Calculated properties

Crystal  Space group  Case  Functional  Remark  Total spin magnetic moment of the cell [Bohr magnetons]  max. atomic spin moment m_s [Bohr magnetons]
wurtzite cadmium telluride  -  substitutional cobalt on the cadmium site, substitution level 1/18  r²SCAN  -  2.992  2.384
copper metasilicate  Pmma  substitutional silver on the copper site, substitution level 1/8  r2SCAN+rVV10  not the ground state  6  0.724
zinc silicate  I-42d  substitutional hydrogen on the oxygen site, substitution level 1/16  TM  -  1  0.155
RbGaF3  P1  neutral Cu interstitial, 30-atom cell  r²SCAN  -  1  0.164
zero-dimensional perovskite tetracesium lead hexabromide  R-3c  substitutional gold on the lead site, substitution level 1/4  r2SCAN+rVV10  -  1  0.399
CrMoO7V  P-1  substitutional tin on the chromium site, substitution level 1/4  r2SCAN+rVV10  -  10  2.531
TaWV2Se8  Imm2  Sc substituting for V, 1 in 4  HSE06+D3(BJ)  -  3.739  1.228
FePO4  C2221  Mn substituting for Fe, 1 in 4  vdW-DF2  not the ground state  19  3.938
hexagonal zinc metatitanate  -  substitutional vanadium on the zinc site, substitution level 1/14  AK13  -  2.996  2.517
Hf3PtS8  C2/m  Bi substituting for S (site 3 of 4), 1 in 24  LDA  doubtful: the k-mesh, or the interpolation on it, may be too coarse  0.333  0.056
lithium cobalt phosphate  C2/c  neutral lithium-on-phosphorus antisite, periodic cell with 42 atoms  r²SCAN  -  22  2.856
Cd2S7Zn5  R3m  neutral cadmium monovacancy (site 1 of 2), periodic cell with 42 atoms  LDA  doubtful: the moment doesn't fit the electron count, so bands are partly filled on this k-mesh  0.744  0.148
Sr2MnGe2O7  P-421m  neutral O vacancy (site 1 of 3), 48-atom cell  GGA-PBEsol  -  20  4.051
2H-MoSe2  P63/mmc  Ge substituting for Mo, 1 in 8  HSE06+D3(BJ)  doubtful  2  0.449
Co-åkermanite (Ca2CoO7Si2)  -  substitutional yttrium on the calcium site, substitution level 1/8  r2SCAN+rVV10  -  11  2.361
Ba2LuIrO6  Fm-3m  neutral O vacancy, 30-atom cell  HSEsol  -  6  1.255